Q: What does DFT-PBE give for TaMoN₂ [#164]?
A: The cell volume per atom is 10.5 Å³/atom.

Task: estimate the PBE+D3(BJ) result for NbMoSe₄ [#187].
Answer: cell volume per atom 20.4 Å³/atom

Q: What does DFT-PBE give for Cd₃Hg₃Be₅ZnS₁₂ [#157]?
A: The cell volume per atom is 20.5 Å³/atom.

Q: What does DFT (LDA) give for MnFe [P4/mmm] (-3% biaxial strain in the (100) plane) (remark: doubtful)?
A: The cell volume per atom is 9.5 Å³/atom.